Simulation summary

At the rev-vdW-DF2 on r2SCAN+rVV10 geometries level, the reaction Si-O + NH3 → Si-NH2 + H-O of one molecule with one Si-O bond in normal-density amorphous SiO$_2$ generated by bond switching (at a typical Si–O–Si linkage of 132°, breaking bond 1.61 Å, target Si bonded to 4 O, leaving O to 2 Si) (remark: not checked against measurements; the glass is a bond-switching model) shows an energy of the molecule beside the bond before it reacts (relative to the free gas and the empty glass) of -0.18 eV.

According to r²SCAN, a palladium interstitial defect ($\mathrm{Pd_{i}}$) in cubic yttrium sesquioxide (remark: this charge state isn't settled) has a Bader charge of the Pd atom (defect charge +2) of 0.70 e.

At the ωB97M(2) with measured sublimation enthalpies level, the reaction Co(CO)3(NO)(g) → Co(s) + 3 CO(g) + NO(g) (remark: the same calculation in ωB97M-V missed its lab check) shows a reaction enthalpy at 298 K of 4.28 eV.

At the RPBE + Boltzmann transport level, niobium(II) sulfide (NbS) [No. 187] (remark: the same calculation in r2SCAN missed its lab check) shows a phonon-limited resistivity at 673 K (along a) of 60.5 μΩ cm, a phonon-limited resistivity at 673 K (along c) of 34.2 μΩ cm and a phonon-limited resistivity at 673 K (averaged over directions) of 48.1 μΩ cm.

At the r2SCAN-D4/SMD//B3LYP-D4 with 12 explicit outer waters level, the reaction [Cu(H$_2$O)$_6$]²⁺ + CHN$_4$⁻ ⇌ [Cu(CHN$_4$)(H$_2$O)$_4$]⁺ + 2 H$_2$O in aqueous solution (ligand, in any protonation state: tetrazolate) (remark: the same calculation in ωB97M-V/SMD missed its lab check; the method's mean absolute error on like measurements is 1.9 log units) shows a log10 of the binding constant at 25 °C of 5.8.

At the r2SCAN+rVV10 level, polar orthorhombic (Pca21) HfO2 with Zr on 75% of the cation sites, with the dopants filling adjacent cation planes in turn, normal to the polar phase's c axis (stress-free, Zr24Hf8O64 cell, single domain, axis 1 the long one and 3 along the polarization as counted from fluorite) (remark: not checked against measurements) shows an elastic constant C44 of 91 GPa, an elastic constant C55 of 93 GPa and an elastic constant C66 of 131 GPa.

At the r²SCAN level, an In atom (bonded to 5 O; 3.51 Å from the defect) at an O vacancy holding two H (charge +2; as one H on metal and a hydroxyl; the missing O was bonded to 1 In, 1 Ga and 2 Zn; nearest metals Ga at 1.9 Å, Zn at 2.1 Å, Zn at 2.5 Å, In at 2.6 Å and Ga at 3.5 Å) in amorphous InGaZnO$_4$ cooled from the melt at 3 K/ps (remark: such values missed their lab check, which had only other elements; a learned potential made the glass; includes a lasting rearrangement of the glass) shows a quadrupole coupling C_Q of ¹¹⁵In of 178 MHz and a field-gradient asymmetry η of 0.21.

At the transition-state theory on rev-vdW-DF2//r2SCAN+rVV10 level, the reaction N2H4 → NH2* + NH2* (dissociative adsorption) on clean Ir(111) (cell cross-section 1.02 nm² parallel to the surface) (remark: r2SCAN+rVV10 missed its lab check on barriers) shows a log10 of the rate constant of crossing the barrier in s⁻¹ (from the adsorbed state, 100 °C) of 10.6, a log10 of the rate constant of crossing the barrier in s⁻¹ (from the adsorbed state, 200 °C) of 11.1, a log10 of the rate constant of crossing the barrier in s⁻¹ (from the adsorbed state, 300 °C) of 11.5 and a log10 of the rate constant of crossing the barrier in s⁻¹ (from the adsorbed state, 400 °C) of 11.7.

According to CCSD(T)//ωB97X-D3(BJ), gas-phase NH$_2$⁺ formation via e⁻ + HfF$_2$(NH$_2$) → HfF$_2$ + NH$_2$⁺ + 2e⁻ (remark: not checked against measurements; the spin-orbit correction may lower a closed shell slightly too much) has a thermochemical threshold energy at 0 K of 15.37 eV.

At the PBEsol on rescaled r2SCAN geometries level, B at a vacancy trap on the Si sublattice of rhodium monosilicide (RhSi) [No. 62] (remark: not checked against measurements) shows a log10 of the vacancies per host atom needed to trap half of the B (100 °C) of -36.5, a log10 of the vacancies per host atom needed to trap half of the B (400 °C) of -20.6 and a log10 of the vacancies per host atom needed to trap half of the B (800 °C) of -13.2.

According to scalar-relativistic Hartree-Fock, an isolated system of one neutral hydrogen atom and one neutral tungsten atom (pair energy minus the sum of the isolated-atom energies, lowest state found) (remark: not checked against measurements) has an interaction energy (0.07 Å apart) of 8086.9 eV, an interaction energy (0.1 Å apart) of 4608.4 eV, an interaction energy (0.125 Å apart) of 3158.9 eV, an interaction energy (0.15 Å apart) of 2266.4 eV, an interaction energy (0.2 Å apart) of 1262.3 eV and an interaction energy (0.25 Å apart) of 764.5 eV.

At the transition-state theory on ωB97M-V//r2SCAN+rVV10 level, the reaction N-H* + SiMe3(NMe2) → N-SiMe3* + HNMe2 (SiMe3(NMe2) = (dimethylamino)trimethylsilane) on amorphous Si$_3$N$_4$ surface with 4.3 F atoms and 4.3 NH groups per nm² (10 Pa gas pressure, 1.16 nm² cell) (remark: r2SCAN+rVV10 missed its lab check on sticking probabilities; its edge-sharing tetrahedra may be unusually reactive; one patch of a glass that a learned potential made; the slab has a lower form) shows a Arrhenius activation energy of the reaction from the adsorbed state (250 °C) of 1.18 eV, a log10 of the rate constant of the reaction from the adsorbed state in s⁻¹ (250 °C) of 0.3, a log10 of the reverse rate constant in s⁻¹ (250 °C) of -2.9 and a log10 of the reaction probability per collision (250 °C) of -10.9.

According to optB88-vdW//rev-vdW-DF2, the reaction W(CO)4* → W(CO)3* + CO* on Si-terminated tetragonal WSi2(112) (remark: this method puts whole depositions too far uphill) has a reaction energy (each species adsorbed separately) of -0.24 eV.

At the r2SCAN+rVV10 level, one Al atom on free-standing monolayer 1H-MoSe2 with two neighbouring empty Se columns (remark: this method missed its lab check) shows a binding energy (at its deepest site, against the free atom, positive if bound) of 3.92 eV, an energy relative to the free atom (at the transition state for passing through) of -3.65 eV, an energy relative to bulk Al (at its deepest site) of -0.18 eV, an energy relative to bulk Al (at the transition state for passing through) of 0.08 eV, an energy relative to an adatom on the pristine sheet (at its deepest site) of -2.55 eV and an energy relative to an adatom on the pristine sheet (at the transition state for passing through) of -2.29 eV.

According to RPBE//rev-vdW-DF2, *CHOH → *COH + *H over Cu(111) (remark: not checked against measurements) has a reaction energy (each species adsorbed separately) of 0.18 eV.

At the LAK on r2SCAN geometries level, an In atom (neighbours O at 2.09, 2.10, 2.16 and 2.18 Å; nearest metal In at 3.31 Å; 1.98 Å from the defect) with the most spin in its sphere at an O vacancy (charge +1; the missing O was bonded to 4 In; nearest metals In at 2.0 Å, In at 2.2 Å, In at 2.3 Å, In at 2.7 Å and In at 3.4 Å) in amorphous In2O3 (remark: not checked against measurements; a learned potential made the glass; it may ionize in a larger cell; the isotropic part lacks core polarization; this form is never the stable one in HSE06) shows an isotropic ¹¹⁵In hyperfine coupling of 1753 MHz, a principal ¹¹⁵In hyperfine value (smallest in size) of 1694 MHz, a principal ¹¹⁵In hyperfine value (middle in size) of 1699 MHz and a principal ¹¹⁵In hyperfine value (largest in size) of 1867 MHz.

At the ωB97M-V/SMD//B3LYP-D4 level, the first transition state (TS1) for HF$_2$⁻ attack on Ge(SiH$_3$)(OH)$_2$-SiH$_3$ (a cluster representing SiGe) leading to Ge–Si bond rupture in water (1 further explicit water, etchant at 1 mol/L, associative path; at this point: Ge-F forms) shows a Ge-Si Wiberg bond order (bond to the leaving group) of 0.93, an intrinsic atomic orbital charge on the central Ge of 0.86 e, an intrinsic atomic orbital charge on the leaving Si of 0.41 e and a Ge-F Wiberg bond order (forming bond) of 0.09.

According to transition-state theory on r2SCAN+rVV10, the reaction Ru(cymene)(chd) → C16H21Ru* + H* (by C-H scission; Ru(cymene)(chd) = (1,3-cyclohexadiene)(p-cymene)ruthenium) at a full inhibitor layer of butanethiol (bound by BuSH → C4H9S* + ½ H2; 5.7 per nm²) on bare Ru(0001) (1.57 nm² cell, gas at 10 Pa) (remark: not checked against measurements; from a constrained structure, not a true saddle; the final products' energy is unknown; with estimated vibrations) has a log10 of the net rate per site in s⁻¹, ignoring competing reactions (150 °C) of -71.6, a log10 of the net rate per site in s⁻¹, ignoring competing reactions (250 °C) of -58.4 and a log10 of the net rate per site in s⁻¹, ignoring competing reactions (350 °C) of -49.5.

According to PBEsol on r2SCAN+rVV10 geometries, r-TiO$_2$ (rutile phase) (epitaxial (111) film, -0.5% misfit strain, C2/m phase, ideal rutile frame with a ≤ b) (remark: not checked against measurements) has a mean Born effective charge of Ti along a of 6.33 e, a mean Born effective charge of Ti along b of 6.33 e, a mean Born effective charge of Ti along c of 7.63 e, a mean Born effective charge of O along a of -3.16 e, a mean Born effective charge of O along b of -3.16 e and a mean Born effective charge of O along c of -3.81 e.

According to r2SCAN+rVV10//rev-vdW-DF2, NH$_3$(a) + Br(a) → NH$_2$(a) + HBr(a) on NbSi$_2$(10$\bar{1}$2) (Si-terminated) (remark: not checked against measurements) has a reaction energy (each species adsorbed separately) of 0.99 eV.

At the rev-vdW-DF2 level, breakdown of CCCCC already adsorbed on Al/Sc-terminated Al$_3$Sc(111) into CCC* and C2* (remark: this method missed its lab check; the surface itself rearranges) shows an activation barrier from the adsorbed reactant of 1.28 eV.

According to DD-RSH-CAM, oxygen-site boron (BO) in B1 magnesium monoxide has a distance from the B atom to its nearest neighbour, Mg (charge -3) of 2.10 Å and a displacement of the B atom from the lattice site (charge -3) of 0.00 Å.

According to PBE0-D3(BJ)//ωB97X-D3(BJ), the gas-phase oxidative addition CoCp(CO) + CH4 → CoH(CH3)Cp(CO) (remark: the same calculation in ωB97M-V missed its lab check on activation energies) has an activation enthalpy at 298 K (from separated reactants, singlet path) of 86.6 kJ/mol.

According to PBE0-D3(BJ)//ωB97X-D3(BJ), the reactant-side complex (gas-phase ligand exchange, SiH$_2$Cl$_2$ + Al(C$_2$H$_5$)$_3$ → SiHCl$_2$CH$_2$CH$_3$ + AlH(C$_2$H$_5$)$_2$) (singlet state) (remark: not checked against measurements) has an enthalpy at 298 K relative to the separated reactants of -27.3 kJ/mol.

According to r2SCAN+rVV10, the band of the Si-H stretch of SiH bonded to Ge (one mode per cell) at the reacting site after the step SiH2Cl* → SiH* + HCl(g) (at two bonded surface atoms (Ge-SiH2Cl and Ge-H)) on H-terminated Si(110) (apart from the reaction site) (cell covering 1.3 square nanometres) (remark: the product may have lower forms) has a mean length of the stretching bonds of 1.523 Å and a Cartesian force constant between the bond's two atoms (along the bond) of 14.2 eV/Å².

At the r2SCAN with spin–orbit coupling + Boltzmann transport with a constant mean free path level, the zirconium cobalt boride ZrCo$_3$B$_2$ [No. 166] (after r2SCAN structural relaxation) (remark: the same calculation in r2SCAN missed its lab check; so anisotropic that a polycrystal's value can lie far from the mean) shows an ordinary weak-field Hall coefficient at 295 K (negative if electron-like) (field along a) of 4.00 ×10⁻¹⁰ m³/C, an ordinary weak-field Hall coefficient at 295 K (negative if electron-like) (field along c) of -3.71 ×10⁻¹⁰ m³/C and an ordinary weak-field Hall coefficient at 295 K (negative if electron-like) (averaged over directions) of 1.43 ×10⁻¹⁰ m³/C.

According to r2SCAN ΔSCF on HSE06 geometries, the mean line of the regular O atoms inside the amorphous SiO2 in a stack of model 2 of the SiO$_2$/Si$_3$N$_4$ interface (remark: one small model of the interface) has a core-level O 1s binding energy (from the valence band maximum of amorphous Si3N4, calibrated to one measured line) of 531.92 eV.

According to r²SCAN, a Zn atom (bonded to 4 O at 1.89 to 2.16 Å) in non-crystalline In–Ga–Zn oxide with [In]:[Ga]:[Zn] = 2:2:1 (quenched, defect-free, sample ID 6) (remark: such values missed their lab check; a learned potential made the glass) has a quadrupole coupling C_Q of ⁶⁷Zn of 29.1 MHz and a field-gradient asymmetry η of 0.69.

At the RPBE//r2SCAN+rVV10 level, the etch step *PtCl3 + *Cl → PtCl4(g) (the Pt is an adatom, and takes Cl from the terrace) on Pt(111) bearing 0.9 terrace Cl per nm² (simulation cell with a 1.07 nm² cross-section parallel to the surface) (remark: not checked against measurements; its electronic state is in doubt) shows an activation barrier of 0.56 eV and a reverse barrier (from the adsorbed products) of 0.30 eV.

According to B2GP-PLYP-D3(BJ)//ωB97X-D3(BJ), the gas-phase dissociative ionization e⁻ + SiF2(OMe) → SiF2 + OCH3⁺ (rearranged) + 2 e⁻ (remark: not checked against measurements) has a thermochemical threshold energy at 0 K of 10.09 eV.

According to rev-vdW-DF2, C in place of one N atom 2.4 Å below the N-terminated ε-TaN(10-11) surface (remark: this method missed its lab check on pure metals) has a substitution energy (C taken from gaseous CH4 minus 2 H2, N returned to gaseous NH3 minus 3/2 H2) of 1.76 eV.

According to r²SCAN, a Ga atom (bonded to 4 O; 3.25 Å from the defect) at an O vacancy holding two H (charge 0; as two H on metals; the missing O was bonded to 3 Ga; nearest metals Ga at 1.8 Å, Ga at 2.0 Å, Ga at 2.4 Å, Ga at 2.8 Å and Zn at 3.2 Å) in amorphous In-Ga-Zn oxide (In:Ga:Zn = 1:4:1) (remark: not checked against measurements; a learned potential made the glass; with the core hole its sign may differ) has an initial-state Ga 1s binding-energy shift (relative to its element's mean in the defect-free film) of -0.35 eV and an initial-state Ga 1s binding-energy shift (relative to the same atom without the defect) of -0.08 eV.